r2SCAN+rVV10 run on monoclinic MoO3 (space group Cm) finished: energy of formation = -1.97 eV/atom; vs observed: MoO3 (orthorhombic, Pnma): formation enthalpy -745 kJ/mol (298 K)
DFT-HSE06 run on Li2BiAuO4 (space group I4/mcm) (remark: without LO-TO splitting) finished: top optical phonon = 616 cm-1
Meep, on r2SCAN run on MgHf2CoNi2Sb3 (space group P3m1), gap: own, wavelength: 365, period: 100, width: 30, height: 150 finished: wire-grid extinction ratio at 365 nm = 46.4 dB, wire-grid transmittance at 365 nm = 61 %
r2SCAN+rVV10 run on monoclinic TlCuHfTe3 (space group P2_1/m) finished: net moment = 0.00 μB/atom